Calculated properties

compound, space group, functional, ΔHf [eV per atom]
tetragonal SnZn2La5, I4/mcm, DFT-r2SCAN, -0.44
monoclinic C11H11N3, C2, r2SCAN+rVV10, -0.02
monoclinic CrCu2K3Cl9, C2/m, r2SCAN+U, -1.51
AlPSeS3, P1, DFT-r2SCAN, -0.63